First-principles data

| compound | symmetry | system | theory | remark | a_iso(⁶⁷Zn) [MHz] | ⁶⁷Zn dipolar hyperfine coupling T (A∥ = a_iso + 2T) [MHz] |
|---|---|---|---|---|---|---|
| InGaZnO4 | P2/m | Co on Ga's site, Ga and Zn ordered in rows, charge 0, spin 2, about Cs symmetry, nucleus: Zn with 4 O at 1.98 to 2.01 Å, 3.34 Å from the atom with the most spin, mean of 2 alike | DD-PBE0 on HSE06 geometries | the isotropic part lacks core polarization | 0.82 | 0.28 |